{"compound": "hcp Er", "method": "OFR2", "remark": "4f moments left out", "spin moment of Er [μB]": 0.00, "observed": "ordered moment = 9 μB (hcp, for Er, neutron diffraction)"}